Computed values

Formula  Symmetry  Theory  Result
Cs2KCa2Br7  I4/mmm  r2SCAN+rVV10  unsigned quadrupole coupling constant (QCC) of K 0.243 MHz; highest ν_NQR(K) 0.122 MHz; EFG V_zz (Ca) -0.43 ×10²¹ V/m²; Ca quadrupolar asymmetry parameter η_Q 0.00; unsigned quadrupole coupling constant (QCC) of Ca 0.420 MHz; highest ν_NQR(Ca) 0.090 MHz
NaBe2GaCl6  C2/c  r2SCAN shifted to the HSE06 gap  n(589 nm) at 27° from the a axis 1.78; refractive index n_b at 589 nm 1.80; refractive index at 43° from [001] at a wavelength of 589 nm 1.82